formula & symmetry & case & functional & remark & bulk modulus B0 [GPa] \\
\hline
tetragonal Cd5OS4 & #119 & - & PBEsol & - & 68 \\
tetragonal Sc4Bi2PSe & #123 & - & HSE06 & - & 78 \\
tetragonal MgSc2Se4 (magnesium scandium selenide) & #82 & - & r²SCAN & - & 25 \\
trigonal SrTlO6Cl & #149 & - & r²SCAN & - & 89 \\
tetragonal intermetallic InAl2 & #139 & - & PBEsol & - & 61 \\
trigonal TiSnS2Se2 & #164 & - & r²SCAN+rVV10 & - & 36 \\
NbCoSn & P-62m & - & PET-OMat-S (machine-learned potential) & - & 160 \\
orthorhombic intermetallic TaFePd4 & #65 & - & MACE-MPA-0 (machine-learned potential) & - & 167 \\
tetragonal ordered In0.5Ga0.5BN2 & #121 & - & PBEsol & - & 239 \\
tetragonal intermetallic Mn2Fe3Pt2Ni3 & #123 & - & PBEsol & doubtful & 183 \\
cubic Ti3GeO & #221 & same cell size and shape as Ti3PbO & SevenNet-0 (machine-learned potential) & - & 95 \\
tetragonal Ba2Zr2N5 (barium zirconium nitride) & #123 & - & PBEsol & - & 110 \\
monoclinic KHSe & #11 & - & PBE0 & doubtful: it relaxed to a cell whose proportions differ from the given one's by over 8% & 12 \\
monoclinic ordered NaSr0.5Ca0.5MgSiN3 & #5 & - & MACE-MPA-0+D3(BJ) (machine-learned potential) & - & 111 \\
orthorhombic intermetallic TiWMoCo & #44 & - & PET-OMat-S (machine-learned potential) & - & 203 \\
AlInSe3 & R3m & - & PET-OMAD-S+D3(BJ) (machine-learned potential) & - & 46 \\